an extra Se atom on the S side of free-standing Janus monolayer WSSe in the 2H phase was studied in r²SCAN+rVV10 + SOC (remark: such values missed their lab check), where its ε(−1/0) − E<sub>v</sub> equals 1.96 eV, its E<sub>c</sub> − ε(−1/0) equals -0.38 eV and its defect level ε(0/-1) with respect to the vacuum level equals -3.47 eV.
amorphous SiOₓ (x = 1.5) containing one interstitial In atom (average of the lowest-energy sites of the cells) was studied in HSE06 on r²SCAN geometries (remark: not checked against measurements; the glass is a bond-switching model), where its ε(0/+1) − E<sub>v</sub> equals 2.64 eV.
Within rev-vdW-DF2, an isolated W adatom on a freestanding 2H-phase WSe<sub>2</sub> monolayer biaxially stretched by 2% (remark: the same atoms are lower as another defect; such values missed their lab check) is found to have an ε(−2/−1) − E<sub>v</sub> of 1.87 eV, an E<sub>c</sub> − ε(−2/−1) of -0.51 eV and a defect level ε(-1/-2) with respect to the vacuum level of -3.53 eV.
Within r2SCAN, a Ti-for-Hf substitution (Ti<sub>Hf</sub>) in ordered Hf<sub>0.5</sub>Zr<sub>0.5</sub>O<sub>2</sub> in Pc (ordered alloy, lowest-energy configuration for each charge state) (remark: not checked against measurements) is found to have an ε(−1/0) − E<sub>v</sub> of 3.28 eV, a pressure coefficient of the energy separation from the VBM up to the (0/-1) level of 19 meV/GPa and a d[E<sub>C</sub> − ε(0/-1)]/dP of -6 meV/GPa.
Within HSE06, O_i defect in amorphous In-Ga-Zn oxide, cation ratio In:Ga:Zn = 3:2:1 (at a site where it rests at charge 0 as a peroxide ion, with O bonded to In at 2.15 Å, Zn at 2.17 Å, In at 2.55 Å, and O bonded to Ga at 1.88 Å, Zn at 2.19 Å) (remark: a learned potential made the glass; not checked against measurements, and a related check on crystals missed; one site in one model) is found to have an ε(−2/0) − E<sub>v</sub> of 1.60 eV.
Within DD-r²SCAN, Sc on Si's site in α-quartz SiO2 in P3221 (net spin 2 μB at charge +1 and 1 μB at charge 0, in a metastable form at charge +1) (remark: the same atoms are lower as another defect) is found to have an ε(0/+1) − E<sub>v</sub> of 2.07 eV and an E<sub>c</sub> − ε(0/+1) of 8.51 eV.
an adatom of Se on free-standing monolayer 2H-MoTe2 was studied in r²SCAN+rVV10 (remark: such values missed their lab check), where its ε(−1/0) − E<sub>v</sub> equals 1.37 eV, its E<sub>c</sub> − ε(−1/0) equals -0.20 eV and its defect level ε(0/-1) with respect to the vacuum level equals -3.71 eV.
Within HSE06, a Cd-for-Si substitution (Cd<sub>Si</sub>) in beta-Si<sub>3</sub>N<sub>4</sub> in P6<sub>3</sub>/m (spin magnetic moments of 1 and 0 μB in charge states -1 and -2, respectively) is found to have an ε(−2/−1) − E<sub>v</sub> of 1.44 eV and an E<sub>c</sub> − ε(−2/−1) of 4.32 eV.
A Pt-for-Zn substitution (Pt<sub>Zn</sub>) in wurtzite ZnO was studied in r²SCAN with HSE06 band edges (remark: spin-orbit coupling matters here, and is left out; less sure for a partly filled d or f shell; a charge may not be stable; an unsure finite-size correction; the host's gap may be too narrow), where its ε(+2/+3) − E<sub>v</sub> equals 0.14 eV and its E<sub>c</sub> − ε(+2/+3) equals 2.40 eV.
A S-for-O substitution (S<sub>O</sub>) in ferroelectric LiTaO<sub>3</sub> was studied in HSE06 (remark: the host's gap is unsure), where its ε(+2/+4) − E<sub>v</sub> equals 2.34 eV, its E<sub>c</sub> − ε(+2/+4) equals 3.15 eV, its ε(0/+2) − E<sub>v</sub> equals 2.70 eV and its E<sub>c</sub> − ε(0/+2) equals 2.78 eV.
Within G₀W₀@r²SCAN + r²SCAN relaxation energies, a Ru-for-Ti substitution (Ru<sub>Ti</sub>) in tetragonal PbTiO<sub>3</sub> in P4mm (remark: less sure for a partly filled d or f shell; a charge may not be stable; the host's gap is unsure; not converged with the cell's size; not checked against measurements) is found to have an ε(−2/−1) − E<sub>v</sub> of 2.51 eV.
A F-for-S substitution (F<sub>S</sub>) in tungstenite (WS<sub>2</sub>) in P6<sub>3</sub>/mmc was studied in r²SCAN+rVV10 with HSE06 band edges (remark: this method missed its lab check), where its ε(0/+1) − E<sub>v</sub> equals 0.78 eV, its E<sub>c</sub> − ε(0/+1) equals 0.80 eV, its ε(−1/0) − E<sub>v</sub> equals 1.34 eV and its E<sub>c</sub> − ε(−1/0) equals 0.24 eV.
A Si-for-N substitution (Si<sub>N</sub>) in hexagonal GaN (spin magnetic moments of 0 and 1 μB in charge states +5 and +4, respectively) was studied in HISS (remark: it has rearranged away from the named sites; one charge is never the lowest (negative U); the same atoms are lower as another defect; an unsure charge correction; this method missed its lab check), where its ε(+4/+5) − E<sub>v</sub> equals 1.10 eV and its E<sub>c</sub> − ε(+4/+5) equals 2.96 eV.
Within r²SCAN with HSE06 band edges, a Mn-for-Zr substitution (Mn<sub>Zr</sub>) in ZrO<sub>2</sub> in Pca2<sub>1</sub> (remark: a charge may not be stable; less sure for a partly filled d or f shell; the host's gap may be too narrow; this method missed its lab check) is found to have an ε(0/+1) − E<sub>v</sub> of 0.89 eV and an E<sub>c</sub> − ε(0/+1) of 4.61 eV.
Within DD-r²SCAN, interstitial B in 4H-SiC in P63mc (in its lowest form at each charge) (remark: not checked against measurements) is found to have an ε(+2/+3) − E<sub>v</sub> of 1.06 eV, a pressure coefficient of the energy separation from the VBM up to the (+3/+2) level of 7 meV/GPa and a d[E<sub>C</sub> − ε(+3/+2)]/dP of -4 meV/GPa.
Within r2SCAN, a Si antisite on the Hf site (Si<sub>Hf</sub>) in hafnon (HfSiO<sub>4</sub>) (charge-state-specific ground-state geometry) (remark: not checked against measurements) is found to have an ε(−2/−1) − E<sub>v</sub> of 4.76 eV, a pressure coefficient of the energy separation from the VBM up to the (-1/-2) level of 51 meV/GPa and a d[E<sub>C</sub> − ε(-1/-2)]/dP of -26 meV/GPa.
Substitutional Ag (Ag<sub>C</sub>) in cubic diamond (C) was studied in r²SCAN with HSE06 band edges (remark: less sure for a partly filled d or f shell; the host's gap may be too narrow), where its ε(0/+1) − E<sub>v</sub> equals 1.64 eV, its E<sub>c</sub> − ε(0/+1) equals 3.66 eV, its ε(−1/0) − E<sub>v</sub> equals 3.51 eV, its E<sub>c</sub> − ε(−1/0) equals 1.79 eV, its ε(−2/−1) − E<sub>v</sub> equals 4.54 eV and its E<sub>c</sub> − ε(−2/−1) equals 0.76 eV.
Interstitial Ta in In3AlAs4 in P-43m (an ordered alloy) was studied in r²SCAN+rVV10 with HSE06 band edges (remark: a lower state may be missing; spin-orbit coupling matters here, and is left out; less sure for a partly filled d or f shell; a charge may not be stable), where its ε(+2/+3) − E<sub>v</sub> equals 0.58 eV, its E<sub>c</sub> − ε(+2/+3) equals 0.46 eV, its ε(+1/+2) − E<sub>v</sub> equals 0.71 eV and its E<sub>c</sub> − ε(+1/+2) equals 0.32 eV.
A Cl-for-F substitution (Cl<sub>F</sub>) in rhombohedral AlF<sub>3</sub> was studied in DD-RSH-CAM (remark: the carriers may be the host's own; a charge may not be stable; the host's gap may be too wide), where its ε(+2/+4) − E<sub>v</sub> equals 2.69 eV, its E<sub>c</sub> − ε(+2/+4) equals 12.83 eV, its ε(+1/+2) − E<sub>v</sub> equals 4.02 eV and its E<sub>c</sub> − ε(+1/+2) equals 11.50 eV.
Within DD-r²SCAN, In on Sn's site in rutile SnO2 in P42/mnm (in its lowest form at each charge) (remark: not checked against measurements) is found to have an ε(0/+1) − E<sub>v</sub> of 0.91 eV, a pressure coefficient of the energy separation from the VBM up to the (+1/0) level of -7 meV/GPa and a d[E<sub>C</sub> − ε(+1/0)]/dP of 61 meV/GPa.
A technetium-on-gallium substitution in Ga1 P1 (net spin 1 μB at charge +1 and 0 μB at charge 0) was studied in DD-r²SCAN, where its ε(0/+1) − E<sub>v</sub> equals 0.30 eV and its E<sub>c</sub> − ε(0/+1) equals 2.06 eV.
An interstitial Mo atom (Mo<sub>i</sub>) in ordered Sc<sub>0.125</sub>Al<sub>0.875</sub>N in Cm (alloy with an ordered atomic arrangement) was studied in DD-RSH-CAM (remark: a lower state may be missing; less sure for a partly filled d or f shell; this method missed its lab check), where its ε(+2/+3) − E<sub>v</sub> equals 2.51 eV, its E<sub>c</sub> − ε(+2/+3) equals 3.50 eV, its ε(+1/+2) − E<sub>v</sub> equals 3.31 eV, its E<sub>c</sub> − ε(+1/+2) equals 2.70 eV, its ε(0/+1) − E<sub>v</sub> equals 4.72 eV and its E<sub>c</sub> − ε(0/+1) equals 1.29 eV.
The C–Cl complex (C<sub>O</sub>–Cl<sub>O</sub>) in β-Ga<sub>2</sub>O<sub>3</sub> (charge-state-specific ground-state geometry) was studied in r2SCAN (remark: its two charges lie on unlike sites or axes; not checked against measurements), where its ε(−1/+1) − E<sub>v</sub> equals 2.32 eV, its pressure coefficient of the energy separation from the VBM up to the (+1/-1) level equals 14 meV/GPa and its d[E<sub>C</sub> − ε(+1/-1)]/dP equals 31 meV/GPa.
Mg substitutional at the In site of freestanding single-layer InSe was studied in rev-vdW-DF2 (remark: such values missed their lab check), where its ε(0/+1) − E<sub>v</sub> equals 0.22 eV, its E<sub>c</sub> − ε(0/+1) equals 1.24 eV, its defect level ε(+1/0) with respect to the vacuum level equals -5.93 eV, its ε(−1/0) − E<sub>v</sub> equals 0.74 eV, its E<sub>c</sub> − ε(−1/0) equals 0.73 eV and its defect level ε(0/-1) with respect to the vacuum level equals -5.42 eV.
An interstitial C atom (C<sub>i</sub>) in HfO<sub>2</sub> in Pca2<sub>1</sub> was studied in G₀W₀@r²SCAN + r²SCAN relaxation energies (remark: a lower state may be missing; an unsure finite-size correction; the host's gap may be too narrow; not converged with the cell's size; not checked against measurements), where its ε(+2/+4) − E<sub>v</sub> equals 2.51 eV.
Within DD-r²SCAN, interstitial C in zinc-blende SiGe in F-43m (an ordered alloy, in its lowest form at each charge) (remark: not checked against measurements) is found to have an ε(−1/0) − E<sub>v</sub> of 0.75 eV, a pressure coefficient of the energy separation from the VBM up to the (0/-1) level of -5 meV/GPa and a d[E<sub>C</sub> − ε(0/-1)]/dP of -11 meV/GPa.
the V-for-S substitution in freestanding monolayer 2H-MoS<sub>2</sub> was studied in r²SCAN+rVV10 (remark: such values missed their lab check), where its ε(0/+1) − E<sub>v</sub> equals 0.31 eV, its E<sub>c</sub> − ε(0/+1) equals 1.46 eV, its defect level ε(+1/0) with respect to the vacuum level equals -5.85 eV, its ε(−1/0) − E<sub>v</sub> equals 1.64 eV, its E<sub>c</sub> − ε(−1/0) equals 0.13 eV and its defect level ε(0/-1) with respect to the vacuum level equals -4.52 eV.
Interstitial H in zinc-blende CdTe in F-43m (in its lowest form at each charge) was studied in HSE06 (remark: not checked against measurements), where its ε(−1/+1) − E<sub>v</sub> equals 1.35 eV, its pressure coefficient of the energy separation from the VBM up to the (+1/-1) level equals -69 meV/GPa and its d[E<sub>C</sub> − ε(+1/-1)]/dP equals 155 meV/GPa.
A Ge-for-P substitution (Ge<sub>P</sub>) in ordered InAs<sub>0.25</sub>P<sub>0.75</sub> in P-43m (alloy with an ordered atomic arrangement) was studied in HSE06 (remark: not converged with the cell's size; not checked against measurements), where its ε(−1/0) − E<sub>v</sub> equals 0.17 eV and its E<sub>c</sub> − ε(−1/0) equals 0.98 eV.
interstitial O in a-InGaZnO<sub>4</sub> at a reduced density of 4.75 g/cm³ (site forming a peroxide in charge state 0, one O bonded to Ga (1.91 Å) and In (2.21 Å), the other to Zn (2.06 Å) and In (2.22 Å)) was studied in HSE06 (relaxed in HSE06) (remark: a learned potential made the glass; not checked against measurements, and a related check on crystals missed; one site in one model), where its ε(−2/0) − E<sub>v</sub> equals 1.18 eV.
Within r²SCAN+rVV10 + SOC, Re_Mo defect in a free-standing 2H-MoSe<sub>2</sub> monolayer (remark: such values missed their lab check) is found to have an ε(0/+1) − E<sub>v</sub> of 0.95 eV, an E<sub>c</sub> − ε(0/+1) of 0.52 eV, a defect level ε(+1/0) with respect to the vacuum level of -4.53 eV, an ε(−1/0) − E<sub>v</sub> of 1.68 eV, an E<sub>c</sub> − ε(−1/0) of -0.22 eV and a defect level ε(0/-1) with respect to the vacuum level of -3.80 eV.
Within HSE06 on r²SCAN geometries, amorphous AlN with one added Ru atom (average of the lowest-energy sites of the cells) (remark: not checked against measurements; a learned potential made the glass) is found to have an ε(+1/+2) − E<sub>v</sub> of 1.14 eV, an ε(0/+1) − E<sub>v</sub> of 1.61 eV and an ε(−1/0) − E<sub>v</sub> of 2.41 eV.